DFT results

Q: What does GGA-PBEsol give for an In$_{2}$S$_{3}$ monolayer in the α-In$_{2}$Se$_{3}$ structural family (with -4% strain applied biaxially, polarization flipped uniformly at constant lattice parameters) (remark: not checked against measurements)?
A: The switching barrier is 6.95 meV per 5-atom cell.

Task: estimate the HSE06 on r²SCAN+rVV10 geometries result for an α-In2Se3-type monolayer of Ga2S3 (at +2% biaxial strain, uniform polarization reversal at fixed lattice) (remark: not checked against measurements; not at this method's own saddle).
Answer: switching barrier 34.59 meV per 5-atom cell

Task: estimate the GGA-PBEsol result for an α-In2Se3-type monolayer of In2Se3 (at +2% biaxial strain, uniform polarization reversal at fixed lattice) (remark: not checked against measurements).
Answer: switching barrier 62.36 meV per 5-atom cell